Computed values

Within DD-PBE0 on HSE06 geometries, Hg on Sn's site in rutile SnO2 in P42/mnm (charge +1, spin 1/2, about C2h symmetry, nucleus: Hg with 6 O at 2.04 to 2.21 Å, part of the defect, 2.21 Å from the atom with the most spin) is found to have a Voronoi atomic spin population ρ of 0.160 electrons. RuO4/β-Ga2O3(010) (clean surface) (adsorbed as the whole molecule, 0.73 per square nanometre) was studied in RPBE-D3//r2SCAN+rVV10 (remark: not checked against measurements; the gap nearly closes, so it's sensitive to the cell and method; the surface is metastable, as it has a lower form), where its E_slab+ads − E_slab − E_ads,free equals -1.17 eV. Within PBEsol on HSE06 geometries, the C(O)-Sr(Hf) complex in monoclinic hafnium(IV) oxide (charge -1, spin 1/2, on the O site with 3 Hf at a mean 2.08 Å, about C1 symmetry, nucleus: Hf with 7 O at 2.05 to 2.21 Å, 3.04 Å from the atom with the most spin) is found to have a Voronoi atomic spin population ρ of 0.012 electrons. Within r²SCAN, Al3Pd2 in No. 164 (D5₁₃ lattice, sheared in [-12-10] on (0001) with the cell free to relax all other stresses) (remark: the indices depend on the axes' setting, which may be turned 180° about c from the usual one) is found to have a ΔV/V0 at shear strain γ = 18.4% of 0.7 %, a ΔV/V0 at shear strain γ = 18.8% of 0.7 %, a ΔV/V0 at shear strain γ = 19.2% of 0.6 % and a ΔV/V0 at shear strain γ = 21% of -1.9 %. OH⁻-induced splitting of the Ti–N bond in the oxidized titanium nitride surface model TiF3-NH2 under aqueous conditions (3 additional explicit water molecules, 1 M etchant, hydrolysis) was studied in ωB97M-V/C-PCM//B3LYP-D4 (remark: this method missed its lab check; the change with temperature is unreliable; the metal has fewer neighbors than in many solids, so may react far more easily than its film; the metal may hold too few waters; ωB97M-V's barriers on metals are below measured ones), where its log10 of the Eyring rate constant per bond (s⁻¹) at 80 °C and 1 M etchant equals 9.5. Cu(acac)2 adsorbed on Al-terminated θ-CuAl2(001) precovered with 5.5 CH3 per nm² (1.83 nm² cell, acac: acetylacetonate) was studied in r2SCAN+rVV10//rev-vdW-DF2 (remark: the same calculation in rev-vdW-DF2 missed its lab check on clean surfaces; a bond is so stretched that an adsorbate may be little more than its pieces; the layer rearranges into a higher form than its reference, and a lower one may exist; an adsorbed state may be short-lived; the surface itself rearranges; it may split as it lands; the clean surface was searched harder than the layer), where its ΔΔE_ads vs. clean surface (positive = weaker binding) equals 1.02 eV. Al at the Σ9 (114)[1-10] symmetric tilt boundary in face-centred cubic Ir (replacing Ir, 3.19 solute atoms per nm²) was studied in PBEsol + SOC + Landauer transport (remark: the same calculation in r2SCAN missed its lab check on pure metals' clean boundaries; a lower structure may exist; may not be converged), where its segregation-induced change in GB specific resistance equals 0.105 fΩ m², its specific resistance (resistance × area) equals 0.689 fΩ m², its electron reflection coefficient R (mean) equals 57.3 % and its conductance per area from the Landauer formula equals 0.8319 ×10¹⁵ S/m². Within LAK ΔSCF on r2SCAN geometries, an O atom (bonded to 3 Ti at 1.99 to 2.36 Å and 1 Hf at 2.10 Å; 2.2 Å from the defect's centre; 1.2 Å outside the electrode's outer plane that the polarization points towards) at interstitial F (2.4 Å into the orthorhombic Hf0.5Zr0.5O2 from the electrode's outer plane that the polarization points towards) in a stack of orthorhombic Hf0.5Zr0.5O2 between TiN(111) electrodes with 5.6 more O per nm² (remark: atoms' shifts narrowly missed their lab check; one small model of the interface; the oxide has a head-to-head domain wall; the shift's zero is unsure by a few tenths of an eV) is found to have an oxygen 1s binding-energy shift relative to the mean line of defect-free orthorhombic Hf0.5Zr0.5O2 atoms 3 to 5.5 Å from the metal of -0.54 eV. Within transition-state theory on HSE06-D3(BJ)//r2SCAN+rVV10, the etch step (*N)2(*NH)SiF + H2O(g) → (*N)2SiF(OH)···*NH2 (H2O adding across the Si-N back bond (to *NH)) on amorphous Si3N4 with F and NH surface densities of 4.3 and 4.3 nm⁻², respectively (Si site, starting neighbours F 1.59 Å, N 1.69 Å, N 1.80 Å, N 1.84 Å, 1.16 nm² surface cell) (remark: r2SCAN+rVV10 missed its lab check on barriers; its edge-sharing tetrahedra may be unusually reactive; one patch of a glass that a learned potential made; one site of one small amorphous model; the surface is metastable, as it has a lower form) is found to have a log10(r/s⁻¹) for barrier crossing per vacant site from the gas at 1 Torr and 25 °C of -21.8, a log10(r/s⁻¹) for barrier crossing per vacant site from the gas at 1 Torr and 250 °C of -11.7, a log10(r/s⁻¹) for barrier crossing per vacant site from the gas at 1 Torr and 600 °C of -6.3, a log10(k/s⁻¹) for barrier crossing from the adsorbed state at 25 °C of -20.5, a log10(k/s⁻¹) for barrier crossing from the adsorbed state at 250 °C of -6.6 and a log10(k/s⁻¹) for barrier crossing from the adsorbed state at 600 °C of 0.8. An O atom (bonded to 1 Ga and 2 Zn; 2.74 Å from the defect) at an O vacancy holding one H (charge -1; as H on metal; the missing O was bonded to 4 Zn; nearest metals Zn at 1.6 Å, Zn at 1.8 Å, Zn at 2.1 Å, Zn at 2.3 Å and Zn at 3.1 Å) in amorphous Ga-Zn mixed oxide with a molar Ga-to-Zn ratio of 1:5 was studied in LAK on r2SCAN geometries (remark: such values missed their lab check; a learned potential made the glass; it may ionize in a larger cell; metals trap two of the electrons, and in HSE06 such forms are almost never as stable as charge +1), where its ¹⁷O quadrupole coupling constant (C_Q) equals 4.59 MHz. Within ωB97M-V/SMD//B3LYP-D4 with no outer waters, the complexation equilibrium [Pb(C2H4NO2)(H2O)3]⁺ + C2H4NO2⁻ ⇄ [Pb(C2H4NO2)2] + 3 H2O in water (ligand, in any protonation state: glycinate) (remark: this method missed its lab check; the method's mean absolute error on like measurements is 9.3 log units) is found to have a log10 of the stability constant at 25 °C of 10.0 and a standard Gibbs free energy change for the reaction at 25 °C of -57.3 kJ/mol. Within r²SCAN, an Ar(i) center in rhombohedral yttrium oxide fluoride is found to have a nearest-neighbour distance dNN of Ar (neighbour: F), charge -2 of 2.45 Å. Within r²SCAN, a Fe(i) center in sinoite (disilicon dinitride oxide) (at the global minimum of its migration energy profile) (remark: the supercell may bias an open shell's anisotropy; not checked against measurements) is found to have a lowest principal value of the force dipole tensor at defect charge q = +2, Fermi level at the top of the valence band (positive when it dilates the crystal) of -12.5 eV, a P2 (principal elastic dipole components ordered P1 ≤ P2 ≤ P3, positive = expansive), q = +2, EF = E_VBM of -11.0 eV and a P1 in the +2 charge state for EF = Ev (elastic dipole principal values ordered P1 ≥ P2 ≥ P3, positive for dilatation of the crystal) of -7.6 eV. The band of the O-H stretch of OH bonded to Mg and Si (one mode per cell) at the reacting site after the step O-SiMe3* + MgCp2 → O-Mg(C5H5)* + Si(C5H5)Me3 (earlier: SiMe3(NMe2) binds at O-H and loses NMe2 as HNMe2) on hydroxylated (101) face of α-cristobalite SiO2 with 4.9 OH nm⁻² present as single silanols (cell covering 1.6 square nanometres) was studied in r2SCAN+rVV10 (remark: such values missed their lab check in r2SCAN+rVV10; the product may have lower forms), where its harmonic vibrational wavenumber ν̃ equals 3754 cm^-1, its fundamental frequency in the Morse oscillator model equals 3566 cm^-1 and its harmonic frequency of the deuterated isotopologue (D replacing H) equals 2732 cm^-1. Within rev-vdW-DF2, H2O adsorbed on Al/Cu-terminated η2-CuAl (001) (b < c < a axis convention) is found to have a minimum bond length from adsorbed-species oxygen to surface aluminum of 2.01 Å and a longest intra-adsorbate O-H bond length of 0.99 Å. Within r²SCAN, an O atom (bonded to 2 In, 1 Ga and 1 Zn; 3.83 Å from the defect) at interstitial H (charge -1; as a hydroxyl; nearest metals Ga at 2.3 Å, In at 2.7 Å, Zn at 2.7 Å, In at 2.9 Å and In at 3.0 Å) in amorphous multicomponent oxide with In, Ga and Zn cations in a mole ratio of 2:1:3 (remark: not checked against measurements; a learned potential made the glass; the structure isn't a minimum in HSE06; it may ionize in a larger cell; metals trap two of the electrons, and in HSE06 such forms are almost never as stable as charge +1; without the cell's charged background, about 0.2 eV higher per unit of positive charge; with the core hole its sign may differ) is found to have an O 1s binding energy shift in the initial-state approximation, relative to the O mean in the pristine film of 0.17 eV and an initial-state ΔBE(O 1s) vs. the same atom without the defect of 0.10 eV.